Calculated properties

Calculations on a magnesium dopant on a silver site (site 3 of 4) in Ag2 Cu3 In1 (P3m1) (1 in 16) with r²SCAN yield a near-Fermi-level density of states (DOS, window half-width ≈ 0.4 eV) of 0.303 states/eV per atom.
With BEEF-vdW, we obtain for an indium dopant on a silver site in Ag1 P1 Pd5 (P4/mmm) (1 in 4) a near-Fermi-level density of states (DOS, window half-width ≈ 0.4 eV) of 0.472 states/eV per atom.
With GGA-PBEsol, we obtain for AlGaPAs (I-4m2) a θ$_D$^el of 282.1 K.
With EAM (force field), we obtain for Ag2 Cu5 (R$\bar{3}$m) a volume of 13.5 Å^3/atom.
Calculations on B1 Ca2 Rh6 (Fm$\bar{3}$m) with PET-OMAD-S (machine-learned potential) (remark: without LO-TO splitting) yield a maximum zone-center phonon frequency (no LO-TO splitting) of 559 1/cm.
With optB88-vdW, we obtain for a neutral O interstitial in La6CO5 (C2/m) (36-atom cell) a near-Fermi-level density of states (DOS, window half-width ≈ 0.4 eV) of 0.334 states/eV per atom.
With LDA+U, we obtain for F2 Mn1 O6 S2 (P$\bar{3}$) (remark: without LO-TO splitting) a maximum zone-center phonon frequency (no LO-TO splitting) of 1212 1/cm.
Calculations on an antimony dopant on a titanium site in Ag1 S4 Sc1 Ti1 (Imma) (1 in 4) with LDA (remark: doubtful: it includes the strain energy of another functional's geometry) yield an energy of substitution of 3.44 eV.